DFT results

| crystal | symmetry | theory | theoretical density [g/cc] | signed distance to the hull of all other phases (positive above) [meV/atom] | cohesive energy (E_coh) [eV/atom] | electronic density of states at the Fermi level N(EF) [per eV per atom] |
|---|---|---|---|---|---|---|
| Bi15 Rh1 Sb16 Y32 | Pm-3m | r²SCAN | 6.84 | 28 | 4.54 | 0.08 |
| Cd1 Ge3 Se4 | R3m | r2SCAN+rVV10 | 5.87 | 52 | 3.35 | 0.05 |